Calculated properties

We ran r2SCAN-D4/SMD//B3LYP-D4 on aqueous-phase scission of the germanium–silicon bond in Ge(SiH3)2F-SiH3 (a molecular model for SiGe) by HF (3 additional explicit water molecules, 1 M etchant, associative mechanism) (remark: this method missed its lab check) and found that its G(reactant complex) − G(separated reactants) at 25 °C is 26.8 kJ mol⁻¹, its free energy ΔG of the reaction intermediate referenced to infinitely separated reactants (adduct, 25 °C) is 32.1 kJ mol⁻¹, its ΔG(TS2, Ge–Si cleavage + H transfer) vs. separated reactants at 25 °C is 152.6 kJ mol⁻¹ and its ΔG_PC relative to isolated reactants (T = 25 °C) is 9.4 kJ mol⁻¹.
We ran ωB97M-V/SMD//B3LYP-D4 on the aqueous-phase reaction of HF2⁻ with SiH(OH)2-SiH3 (Si cluster model) that breaks the Si-Si bond (3 additional explicit water molecules, 1 M etchant, associative mechanism) (remark: this method missed its lab check) and found that its G(reactant complex) − G(separated reactants) at 25 °C is 10.7 kJ mol⁻¹, its Gibbs energy of activation Δ‡G for TS1 measured from the isolated reactants (formation of the Si-F bond, 25 °C) is 48.5 kJ mol⁻¹, its free-energy difference at 25 °C (first intermediate, an adduct, minus separated reactants) is 28.4 kJ mol⁻¹, its G(TS2) − G(separated reactants) for the Si–Si bond-breaking step at 25 °C is 51.4 kJ mol⁻¹, its ΔG(IM2) relative to isolated reactants (bond cleaved, new group on central atom, T = 25 °C) is 28.9 kJ mol⁻¹ and its G(TS3, H transfer) − G(isolated reactants) at 25 °C is 33.7 kJ mol⁻¹.
When Si–N bond cleavage by HF together with H3O⁺ in the silicon nitride cluster model Si(NH2)3-NHSi(OH)3 in aqueous solution (3 extra explicit H2O, [preassociated etchant] = 1 M, associative mechanism) is calculated with ωB97M-V/SMD//B3LYP-D4 (remark: this method missed its lab check), the G(reactant complex) − G(separated reactants) at 25 °C is -37.0 kJ mol⁻¹, the Gibbs energy of activation Δ‡G for TS1 measured from the isolated reactants (formation of the Si-F bond, 25 °C) is -30.3 kJ mol⁻¹, the free-energy difference at 25 °C (first intermediate, an adduct, minus separated reactants) is -122.1 kJ mol⁻¹, the relative free energy of TS2 at 25 °C (Si-O bond formation, separated reactants taken as zero) is -72.8 kJ mol⁻¹, the Gibbs energy ΔG of the 2nd intermediate (addition complex) relative to the infinitely separated reactants at 25 °C is -81.4 kJ mol⁻¹ and the relative Gibbs energy of intermediate 3 (adduct, 25 °C, separated reactants = 0) is -94.4 kJ mol⁻¹.
When the aqueous oxidation of the Si-Si bond of SiH3-SiH3 (a cluster model of silicon) by peracetic acid with HF (concerted oxidation pathway, 3 extra explicit waters, 1 mol L⁻¹ pre-associated etchant) is calculated with PBE0-D3(BJ)/SMD//B3LYP-D4 (remark: this method missed its lab check), the G(reactant complex) − G(separated reactants) at 25 °C is 23.4 kJ mol⁻¹, the Gibbs energy of the transition state relative to the separated reactants (2 Si-O bonds form, Si-Si breaks, O-O breaks and 4 H transfers, 25 °C) is 105.6 kJ/mol and the ΔG_PC relative to isolated reactants (T = 25 °C) is -457.8 kJ mol⁻¹.